Calculations on the (110) surface of Fr2NaFeCl6 (Fm-3m) (7.3 Å film) with optPBE-vdW (remark: doubtful: it includes the strain energy of another functional's geometry) yield a surface energy of 0.32 J/m2.